DFT results

| Compound | Space group | Case | Theory | Remark | Result |
|---|---|---|---|---|---|
| alpha-aluminum oxide | R-3c | Si_Al–H_i pair, charge +1, spin 1/2, about C1 symmetry, nucleus: O with 4 Al at 1.86 to 1.99 Å and 1 H at 2.02 Å, 2.02 Å from the atom with the most spin | r2SCAN on HSE06 geometries | this charge is never the stable one | quadrupolar coupling constant χ of oxygen-17 2.10 MHz; spin-up minus spin-down electron count in the atom's Voronoi cell 0.058 electrons |
| amorphous 1:1:2 indium-gallium-zinc oxide | - | O atom (bonded to 1 In, 1 Ga and 1 Zn at 1.87 to 2.10 Å), defect-free, quenched sample 6 | LAK on r2SCAN geometries | such values missed their lab check; a learned potential made the glass; the sign means little, as η is near 1 | ¹⁷O QCC (C_Q) -4.17 MHz |
| organosilicate glass (SiCOH) with CH2 as a quarter of its bridges (modelled as Si32C16O48H32) | - | one Ar atom, at one cell's bottleneck, in a ring of 11 Si, 3 C and 8 O atoms, centred 0.89 Å from the nearest atom of the undisturbed glass, closest contact Ar to H 2.37 Å, at the transition state | r2SCAN+rVV10 | the glass is a bond-switching model | Bader charge on Ar -0.02 e; maximum atomic displacement of the glass 1.88 Å; host strain energy 0.59 eV |
| S substituting for Si at the coincidence interface of C54 TiSi2(001) with Ru(0001) | - | one solute atom per 0.79 nm², matched at 1:3 surface cells, rotated by 29.9°, Ru strained by 2% and 1.4%, with a the shortest axis and c the longest | RPBE | not checked against measurements; an idealized interface, with no sites tried inside the Ru | lowest segregation energy, referenced to a substitutional site in bulk TiSi2 (negative values favour segregation) -0.19 eV |
| diamond (carbon) | - | Cl_C defect, charge +1 | DFT-PBEsol | from a small supercell, whose images affect the defect strongly | interatomic separation r(Cl-C) for the 3 C atoms closest to Cl 1.74 Å; d(Cl–C) for the 4th nearest C atom 2.01 Å |
| Si–N bond cleavage in the silicon nitride cluster model SiF3-NHSiH3 by HF with H3PO4 in aqueous solution | - | 3 further explicit waters, etchant at 1 mol/L, its parts already together, associative path | ωB97M-V/SMD//B3LYP-D4 | this method missed its lab check; rough, as its top isn't a saddle; ωB97M-V's Si-N barriers are far below those from measured etch rates | gas-phase electronic term ΔE‡_gas of the Gibbs energy of activation at 25 °C 78.1 kJ mol⁻¹; continuum solvation contribution to the Gibbs energy of activation at 25 °C -1.3 kJ mol⁻¹; zero-point energy contribution to the Gibbs free energy of activation at 25 °C -13.4 kJ mol⁻¹; ΔH_therm contribution to ΔG‡(25 °C) 4.6 kJ mol⁻¹; entropic component of the activation free energy (−TΔS, 25 °C) -13.4 kJ mol⁻¹ |
| initially clean, siloxane-terminated α-quartz SiO2(0001) surface after adsorption of 7.0 HBr molecules per nm² | - | 1.44 nm² cell | r2SCAN+rVV10 | a rebuilt layer, which a real surface needn't reach; from a provisional projection | avg. ICOHP (O–Si back bonds, intact), before modification, surface O binding 1 added H -9.05 eV; post-modification mean ICOHP of surviving back bonds to Si at surface O bonded to 1 added H -9.13 eV |
| AlCl3 adsorbed on bare NiSi(010), in the setting Pnma, whose b is the shortest axis | - | coverage 0.89 per nm², intact | rev-vdW-DF2 | not checked against measurements; may include a relaxation of the slab itself; the thin slab distorts; counts from the monomer, though the vapour can be largely dimers; the surface is metastable, as it has a lower form | adsorption energy (negative if bound) -1.96 eV |